First-principles data

GGA-PBEsol gives Ag3Cu2 in I4/mmm, no. 139 (remark: without LO-TO splitting) a highest zone-center phonon of 221 cm-1. vdW-DF3-opt1 predicts that a neutral Si-on-Sn antisite in SnGeSi4 in P-3m1 (36-atom cell) has a density of states within about 0.4 eV of the Fermi level of 0.098 states/eV per atom. PET-OMat-S+D3(BJ) (machine-learned potential) predicts that a neutral Al-on-P antisite in Al4PAs3 in I-42m (64-atom cell, from the pure elements) has a formation energy of 4.12 eV. GGA-PBEsol gives spinel magnesium orthogermanate a shear modulus (Hill average) of 100.9 GPa, a Young's modulus (Hill average) of 253.0 GPa, an elastic constant C11 of 281.1 GPa, an elastic constant C12 of 116.5 GPa, an elastic constant C44 of 115.6 GPa and a Poisson's ratio (Hill average) of 0.254. Measurements on Mg2GeO4 (Fd-3m) find a shear modulus of 110 GPa (spinel, single crystal, 298 K), a C11 of 300 GPa (spinel, single crystal, 298 K), a C12 of 118 GPa (spinel, single crystal, 298 K) and a C44 of 126 GPa (spinel, single crystal, 298 K). GGA-PBEsol gives Ta2Pd in P4/nmm a lowest optical phonon at the zone centre (negative if imaginary) of 82.50 cm⁻¹. HSE06 hybrid DFT gives the (11-20) surface of SrRuNiO6 in P312 (5.0 Å film) a largest spin moment on one atom of 2.063 μB. HSE12s+SOC gives rhenium(VI) oxide in P6/mmm, no. 191 a theoretical band gap of 0.00 eV. Measurements on ReO3 (phase not stated) find a band gap of 0 eV (metallic, no gap). r2SCAN+D3(BJ) gives the (11-20) Cu3Al4 surface in R-3m, no. 166 (4.2-Å-thick slab) a surface energy of 1.64 J/m2. GGA-PBEsol gives SrAu2In in P63/mmc, no. 194 a volume of 23.6 Å³/atom. GW (G0W0@r2SCAN) predicts that the Se_S defect (6-fold site) in ScTl2BiS4 in P2/m, no. 10 (1 in every 16 substituted) has a theoretical widest gap near the Fermi level of 1.089 eV and a theoretical gap between filled and empty levels of 1.089 eV. GGA-PBEsol predicts that CaLaIrCu in Amm2, no. 38 has a density of states within about 0.2 eV of the Fermi level of 0.571 states/eV per atom, a mean Fermi velocity of 4.030 10⁵ m/s, a shear modulus (Hill average) of 29.09 GPa, a Young's modulus (Hill average) of 76.18 GPa, a Poisson's ratio (Hill average) of 0.309 and a longitudinal speed of sound in a polycrystal of 3.640 km/s. HSE06 hybrid DFT predicts that the neutral Va_Cd defect in a sheet of VCdI4 (36-atom simulation cell) (remark: doubtful) has an ionization potential of 6.12 eV.